DFT results

According to PET-OMat-S (machine-learned potential), HfNb2N3 (P2/m) has a V/N of 11.3 Å³/atom.
At the r2SCAN+D3(BJ) level, AsNbS4 (Cm) shows a V/N of 20.9 Å³/atom.